When ordered Ba₀.₅Sr₀.₅F₂ (P4/mmm) is calculated with PBE0, the calculated band gap E_g is 9.40 eV.
When Ti2NbVSi8 (C222) is calculated with PBE, the average volume per atom is 13.9 Å³ per atom.
When Ga (elemental gallium) (R-3m) is calculated with r2SCAN, the calculated band gap E_g is 0.00 eV. When Ga (phase not stated) is measured, the band gap is 0 eV (a metal, no gap).
When a neutral H interstitial in Mg3ZnO4 (R-3m) (32-atom cell, from the pure elements) is calculated with PBEsol, the energy of formation is 2.92 eV.
When a neutral N vacancy (next to 1 Al and 3 In) in InAlN2 (P3m1) (36-atom cell, from the pure elements) is calculated with PBE, the energy of formation is 1.68 eV.
When a nanosheet of Pb₂SeSO₆ is calculated with MACE-MPA-0 (machine-learned potential), the heat of formation is -1.23 eV atom⁻¹.
We ran PBEsol on the (11-20) surface of TlAuP2 (R3m) (6.1 Å film) and found that its DOS within ~0.2 eV of E_F is 0.353 states/eV per atom.
When the (1 1 0) facet of HfMoN₂O₂ (C2/m) (11.2 Å thick film) is calculated with r2SCAN (remark: doubtful: the cells may differ in a second way, such as a distortion that only some of them made, so their differences needn't come from the stated change), the E_surf is 0.60 J/m^2.
When MgZnCd6S3Se5 (Cm) is calculated with PET-OMat-S (machine-learned potential), the bulk modulus B_0 is 49 GPa.
When Nb₂MnSi₆ (C222) is calculated with MACE-MPA-0 (machine-learned potential), the frequency of the lowest Γ-point optical mode (negative values denote imaginary frequencies) is 143.9 cm^-1.
When a neutral Ga vacancy in Ru3Ga (P63/mmc) (24-atom cell) is calculated with PBEsol, the DOS within ~0.4 eV of E_F is 1.281 states/eV per atom.
We ran vdW-DF-C09 on a neutral molybdenum vacancy (site 2 of 4) in ordered MoSe₁.₇₅Te₀.₂₅ (Pm) (24-atom supercell, elemental reference states) (remark: doubtful: it includes the strain energy of another functional's geometry) and found that its energy of formation is 4.38 eV.
When the (1 0 0) facet of ordered In₀.₄Ga₀.₆As (C2) (18.5 Å thick film) is calculated with PBEsol, the electron affinity is 3.91 eV.
We ran PBE on a (100)-oriented slab of TiGa₃ (t ≈ 8 Å, outermost Ga atoms replaced with Si) and found that its electron work function is 4.23 eV.
When the (0001) facet of hcp ruthenium metal (10.6 Å thick film) is calculated with PBE, the DOS within ~0.2 eV of E_F is 1.061 states/eV per atom.
We ran PET-OMat-S (machine-learned potential) on the (0 1 0) facet of ordered NiGe₀.₅Si₀.₅ (Pmn2₁) (5.2 Å thick film) and found that its E_surf is 1.50 J/m^2.
When MgSiO₃ (magnesium metasilicate) (C2/m) is calculated with PBEsol, the bulk modulus B_0 is 136 GPa. When MgSiO3 (akimotoite) is measured, the bulk modulus is 212 GPa (adiabatic).
We ran PBE+D3(BJ) on a nanosheet of GaS (gallium monosulfide) (P-6m2) (3-layer slab) and found that its calculated smallest direct gap is 1.910 eV. Experiment gives bulk GaS (P63/mmc) a smallest direct gap of 2.8 eV (298 K, approximate one-photon absorption edge).
When B1 lead sulphide is calculated with WC, the v_L (polycrystal) is 3.671 km/s, the polycrystalline shear wave velocity is 2.058 km/s and the elastic-constant Debye temperature T_D is 229.5 K. As measured, PbS (Fm-3m) has a longitudinal speed of sound of 3450 m/s (300 K, ultrasonic pulse-echo), a transverse speed of sound of 1900 m/s, or 1.9 km/s (300 K, ultrasonic pulse-echo) and a Debye temperature of 225 K (NaCl type, calorimetric).
When the (110) surface of In2Si2O7 (C2/m) (5.1 Å film) is calculated with LDA, the ionization energy is 7.59 eV.
When PdNiGeSi (Pmc2₁) is calculated with PBEsol, the heat of formation is -0.50 eV atom⁻¹.
When Li2AlGaC2 (P-4m2) is calculated with HSE06@PBE, the calculated band gap E_g is 1.63 eV.
When a neutral tantalum vacancy (site 2 of 2) in ordered K₀.₅Li₀.₅TaO₃ (C2) (30-atom supercell, elemental reference states) is calculated with SevenNet-0 (machine-learned potential), the energy of formation is 14.65 eV.
When a neutral iodine vacancy (4-fold site) in BaI₂ (barium diiodide) (P31m) (27-atom supercell) is calculated with HSEsol, the calculated largest energy gap near the Fermi level is 3.110 eV, the calculated E_gap (HOMO-LUMO) is 0.584 eV, the total spin moment m_s of the cell is 1 μ_B and the largest atomic spin magnetic moment is 0.022 μ_B.
When TiNbRu4Al2 (R-3m) is calculated with PBEsol, the DOS within ~0.2 eV of E_F is 0.551 states/eV per atom.
We ran PET-OMat-S (machine-learned potential) on the (11-20) surface of LiNbO3-type ZnTiO3 (R3c) (10.3 Å film) and found that its E_surf is 1.00 J/m^2.
When niobium at the hafnium position in ordered Hf₀.₅Zr₀.₅S₂ (C2/m) (on 1 of 6 sublattice sites) is calculated with PBE+D3(BJ) (remark: doubtful), the total spin moment m_s of the cell is 0.107 μ_B and the largest atomic spin magnetic moment is 0.044 μ_B.
We ran SevenNet-l3i5 (machine-learned potential) on lead at the silver position in chalcopyrite silver indium diselenide (on 1 of 8 sublattice sites) and found that its energy of substitution is -0.16 eV.
When MgAu₂SiS₄ (Pmn2₁) is calculated with GLLB-SC, the calculated band gap E_g is 2.91 eV.
When bismuth at the tellurium position (site 2 of 3) in Cd₅HgS₃Te₃ (P3m1) (16.7% Bi doping) is calculated with r2SCAN, the calculated E_gap (HOMO-LUMO) is 0.000 eV.
When the (11-20) facet of Ti₂InC MAX phase (6.2 Å thick film) is calculated with PBEsol, the electron work function is 3.56 eV.
When germanium at the silicon position in cubic strontium disilicide (on 1 of 16 sublattice sites) is calculated with r2SCAN, the unit-cell edge length a is 6.557 Å, the mean dopant-site bond length (CN = 3) is 2.461 Å and the relative change in mean atomic volume is 0.591 %.